Simulation summary

crystal & symmetry & system & functional & remark & result & measured \\
\hline
MoWO6 & - & 2D form, both in-plane lattice constants changed by -1% & LDA & doubtful & ionization potential 8.89 eV & - \\
Ti3TaSe8 & P-3m1 & (0001) in-plane biaxial strain of +3.6% & PBE & - & density of electronic states g(E) within roughly 0.4 eV on either side of the Fermi level 0.400 states/eV per atom & - \\
CaMgCo2Al8 & Cmmm & +1% biaxial strain in the (001) plane & PBE & - & cell parameter a 8.023 Å; lattice parameter b 14.35 Å; c 3.755 Å; D_calc 3.059 g/cc; mean nearest-neighbour distance 2.533 Å; d_min(Co–first shell) 2.297 Å & - \\
Sn2S3Se & P3m1 & [11-20]–[1-100] shear strain: +2.25% & PBE+D3(BJ) & - & ΔE vs. the undeformed cell 1.604 meV/atom; shear stress component 0.984 GPa & - \\
indium orthotantalate (InTaO4) & Cmmm & (100) biaxial strain, ε∥ = +2%, ε⊥ = 0 & PBE & - & ΔE vs. the undeformed cell 12.19 meV/atom; mean in-plane stress σ∥ (positive = tensile) 7.650 GPa & - \\
MgZnSeTe & Pmm2 & - & PBEsol+U & - & cell volume per atom 27.1 A^3/atom & - \\
MgGeO2 & P4mm & - & LDA & - & cell volume per atom 14.1 A^3/atom & - \\
iron ditelluride (FeTe2) & P6_3/mmc & - & LDA & - & ΔEf 0.02 eV/atom & FeTe2 (Pnnm): formation enthalpy -17.2 kcal/mol (298 K) \\